According to r²SCAN, Rb6(TeO3)TeF2 in P3m1, trigonal has a calculated Kane energy EP of the lowest direct interband transition of 0.26 eV.
At the Boltzmann equation in r2SCAN level, SrLa2S2F4 in I4/mmm shows a Wigner coherence term as a fraction of the total lattice thermal conductivity at 300 K (r2SCAN, Boltzmann transport) of 9 %, an isotropic average of the lattice thermal conductivity at 300 K at the r2SCAN level of 3.77 W/m·K, a κL,max/κL,min at 300 K (r2SCAN, BTE) of 1.26, a lowest directional κL at 300 K (r2SCAN, phonon BTE) of 3.21 W/m·K and a mean relative spectral width of the phonon modes at 300 K from Boltzmann transport theory at the r²SCAN level of 4.1 %.